Computed values

AgMnF4·4H2O [No. 11] by r²SCAN+U+rVV10 => electron density of states mass 2.8 m_e, effective density of conduction states at 300 K 1.2e+20 per cm³, distance to the next conduction band of its spin 0.22 eV, distance to the conduction bottom of the other spin 2.28 eV, hole mass 4.5 m_e, hole density of states mass 9.7 m_e
Fe2CrSi [No. 225] by r2SCAN => electron density of states mass 3.7 m_e, effective density of conduction states at 300 K 1.8e+20 per cm³, distance to the next conduction band of its spin 0.00 eV, hole mass 4.0 m_e, hole density of states mass 3.8 m_e, effective density of valence states at 300 K 1.8e+20 per cm³
CrV6Sb3O24 [No. 146] by r²SCAN+U => electron density of states mass 1.4 m_e, effective density of conduction states at 300 K 4.4e+19 per cm³, distance to the next conduction band of its spin 0.27 eV, distance to the conduction bottom of the other spin 0.07 eV, hole mass 27 m_e, hole density of states mass 11 m_e
MnF3 [P21/c] by r²SCAN+U => electron density of states mass 1.6 m_e, effective density of conduction states at 300 K 5.3e+19 per cm³, distance to the next conduction band of its spin 0.04 eV, distance to the conduction bottom of the other spin 2.53 eV, hole mass 4.4 m_e, hole density of states mass 4.1 m_e
Rb2Ni3S4 [P63/mmc] by r2SCAN => electron density of states mass 5.5 m_e, effective density of conduction states at 300 K 3.2e+20 per cm³, distance to the next conduction band 0.03 eV, hole mass 2.6 m_e, hole density of states mass 6.9 m_e, effective density of valence states at 300 K 4.6e+20 per cm³
Cu6OF11 [P1] by r2SCAN => electron density of states mass 3.6 m_e, effective density of conduction states at 300 K 1.7e+20 per cm³, distance to the next conduction band of its spin 0.08 eV, distance to the conduction bottom of the other spin 0.68 eV, hole mass 5.1 m_e, hole density of states mass 4.3 m_e
CmOI [No. 129] by r²SCAN+rVV10 => electron density of states mass 2.5 m_e, effective density of conduction states at 300 K 1e+20 per cm³, distance to the next conduction band of its spin 0.22 eV, hole mass 1.1 m_e, hole density of states mass 6.4 m_e, effective density of valence states at 300 K 4.1e+20 per cm³
C14H15N5S2 [P-1] by r²SCAN+rVV10 => electron density of states mass 6.2 m_e, effective density of conduction states at 300 K 3.9e+20 per cm³, distance to the next conduction band 0.09 eV, hole mass 26 m_e, hole density of states mass 14 m_e, effective density of valence states at 300 K 1.4e+21 per cm³
K2NaCrF6 [No. 225] by r²SCAN+U => electron density of states mass 4.1 m_e, effective density of conduction states at 300 K 2.1e+20 per cm³, distance to the next conduction band of its spin 0.19 eV, distance to the conduction bottom of the other spin 0.85 eV, hole mass 13 m_e, hole density of states mass 21 m_e
Rb2AsI5 [I4mm] by r²SCAN+rVV10 => electron density of states mass 1.5 m_e, effective density of conduction states at 300 K 4.5e+19 per cm³, distance to the next conduction band 0.94 eV, hole mass 2.0 m_e, hole density of states mass 4.4 m_e, effective density of valence states at 300 K 2.3e+20 per cm³
Zn3Mn3O8 [No. 12] by r²SCAN+U => electron density of states mass 0.96 m_e, effective density of conduction states at 300 K 2.3e+19 per cm³, distance to the next conduction band of its spin 0.65 eV, distance to the conduction bottom of the other spin 1.24 eV, hole mass 2.0 m_e, hole density of states mass 1.3 m_e
Sr2Co(OH)6 [No. 14] by r²SCAN+U => electron density of states mass 17 m_e, effective density of conduction states at 300 K 1.8e+21 per cm³, distance to the next conduction band of its spin 0.20 eV, hole mass 10 m_e, hole density of states mass 10 m_e, effective density of valence states at 300 K 8.1e+20 per cm³
Ba2Ag2SeS2 [No. 12] by r²SCAN+rVV10 => electron density of states mass 0.36 m_e, effective density of conduction states at 300 K 5.5e+18 per cm³, distance to the next conduction band 1.52 eV, hole mass 0.92 m_e, hole density of states mass 1.2 m_e, effective density of valence states at 300 K 3.5e+19 per cm³
Cs2TlRuCl6 [Fm-3m] by r²SCAN+rVV10 => electron density of states mass 4.7 m_e, effective density of conduction states at 300 K 2.6e+20 per cm³, distance to the next conduction band of its spin 1.07 eV, distance to the conduction bottom of the other spin 0.91 eV, hole mass 5.7 m_e, hole density of states mass 5.3 m_e
Sr2YBiO6 [No. 12] by r2SCAN => electron density of states mass 0.53 m_e, effective density of conduction states at 300 K 9.8e+18 per cm³, distance to the next conduction band 4.18 eV, hole mass 2.5 m_e, hole density of states mass 3.3 m_e, effective density of valence states at 300 K 1.5e+20 per cm³
LiGeBO4 [No. 82] by r2SCAN => electron density of states mass 0.59 m_e, effective density of conduction states at 300 K 1.1e+19 per cm³, distance to the next conduction band 2.89 eV, hole mass 4.9 m_e, hole density of states mass 15 m_e, effective density of valence states at 300 K 1.4e+21 per cm³
Ti3GeO8 [No. 21] by r2SCAN => electron density of states mass 1.8 m_e, effective density of conduction states at 300 K 6.2e+19 per cm³, distance to the next conduction band 0.38 eV, hole mass 3.5 m_e, hole density of states mass 6.0 m_e, effective density of valence states at 300 K 3.7e+20 per cm³
C12H7Cl3 [No. 2] by r²SCAN+rVV10 => electron density of states mass 3.6 m_e, effective density of conduction states at 300 K 1.7e+20 per cm³, distance to the next conduction band 0.06 eV, hole mass 3.5 m_e, hole density of states mass 4.2 m_e, effective density of valence states at 300 K 2.2e+20 per cm³
SnNb2O6 [No. 146] by r2SCAN => electron density of states mass 19 m_e, effective density of conduction states at 300 K 2.1e+21 per cm³, distance to the next conduction band 0.33 eV, hole mass 3.4 m_e, hole density of states mass 13 m_e, effective density of valence states at 300 K 1.1e+21 per cm³
Sr4CrRuO8 [No. 65] by r²SCAN+U => electron density of states mass 3.0 m_e, effective density of conduction states at 300 K 1.3e+20 per cm³, distance to the next conduction band of its spin 0.01 eV, distance to the conduction bottom of the other spin 1.26 eV, hole mass 2.5 m_e, hole density of states mass 4.0 m_e
C19H15BrN2O [P-1] by r²SCAN+rVV10 => electron density of states mass 5.7 m_e, effective density of conduction states at 300 K 3.4e+20 per cm³, distance to the next conduction band 0.05 eV, hole mass 5.3 m_e, hole density of states mass 4.7 m_e, effective density of valence states at 300 K 2.6e+20 per cm³
Cs2Th2S5 [No. 64] by r²SCAN+rVV10 => electron density of states mass 1.0 m_e, effective density of conduction states at 300 K 2.5e+19 per cm³, distance to the next conduction band 1.14 eV, hole mass 1.2 m_e, hole density of states mass 3.1 m_e, effective density of valence states at 300 K 1.4e+20 per cm³
CaYCuSe3 [No. 63] by r2SCAN => electron density of states mass 0.93 m_e, effective density of conduction states at 300 K 2.2e+19 per cm³, distance to the next conduction band 0.23 eV, hole mass 0.93 m_e, hole density of states mass 1.2 m_e, effective density of valence states at 300 K 3.1e+19 per cm³
Mg14CdZnO16 [No. 123] by r2SCAN => electron density of states mass 0.35 m_e, effective density of conduction states at 300 K 5.3e+18 per cm³, distance to the next conduction band 2.02 eV, hole mass 1.4 m_e, hole density of states mass 2.2 m_e, effective density of valence states at 300 K 8.5e+19 per cm³